formula; case; theory; remark; log10 k_−1 (k_−1 in s⁻¹, reverse step, ZPE-corrected) at 125 °C; log10 k_−1 (k_−1 in s⁻¹, reverse step, ZPE-corrected) at 400 °C
regular C-C bond near the interface of SiO2 with the (0001) and (000-1) faces of 4H-SiC (model 4); 1.1 Å into the 4H-SiC from interface 1, the Si face, (0001), of 4H-SiC against SiO2, total charge +1, reaction: among the atoms of C-H-C, a step that breaks C-H and forms C-C and O-H; HSE06 + transition-state theory with a kT/h prefactor; "one path at one site in one model; a more direct path may be much lower; the products have a lower arrangement; not checked against measurements"; 0.6; 5.8
Si dangling-bond defect of the Si_2O≡Si type near the interface of HfSiO4 on Si(001); 0.7 Å into the Si from interface 1, the upper (001) face of Si against HfSiO4, total charge +1, reaction: Si-H + H on an anion → bare Si + H2; HSE06 + transition-state theory with a kT/h prefactor; "one path at one site in one model; this method missed its lab check"; 11.0; 12.0
O vacancy in the vicinity of the a-Al2O3/a-HfO2 interface; 0.1 Å into the amorphous Al2O3 from interface 1, total charge +2, reaction: H in the O vacancy + H on a nearby anion → the vacancy + H2; HSE06 + transition-state theory with a kT/h prefactor; "one path at one site in one model; the vacancy has moved by the end; not checked against measurements"; -3.0; 3.7
a Si dangling bond (backed by two Ge and one O) near the interface of HfO2/SiO2 on Si0.75Ge0.25(001) strained to Si; 0.4 Å into the Si0.75Ge0.25 from interface 4, the lower (001) face of Si0.75Ge0.25 against SiO2, total charge 0, reaction: Si-H + H2S → Si-SH + H2; r²SCAN + transition-state theory with a kT/h prefactor; "one path at one site in one model; the products have a lower arrangement; not checked against measurements"; 0.3; 5.7
germanium dangling bond with three silicon neighbors near the interface between SiO2 and relaxed Si0.75Ge0.25(001); 0.5 Å into the Si0.75Ge0.25 from interface 2, total charge 0, reaction: Ge• + H2O → Ge-OH + H; LC-ωPBE + transition-state theory with a kT/h prefactor; "one path at one site in one model; the released atom ends up bonded, not free; the products have a lower arrangement; not checked against measurements"; 5.0; 8.5
an N vacancy near the interface of Al2SiO5 on GaN(0001); 6.2 Å into the GaN from interface 2, the N face, (000-1), of GaN against Al2SiO5, total charge +2, reaction: H in the N vacancy → the vacancy + H on a nearby anion; HISS + transition-state theory with a kT/h prefactor; "one path at one site in one model; the products have a lower arrangement; not checked against measurements"; 2.1; 6.8
O vacancy in the vicinity of the a-SiO2/a-Y2O3 interface; 0.7 Å into the amorphous Y2O3 from interface 1, total charge 0, reaction: the O vacancy + H2 → 2 H on its cations; r²SCAN+rVV10 + transition-state theory with a kT/h prefactor; "one path at one site in one model; the H2 is bound to the site; not checked against measurements"; -2.1; 4.3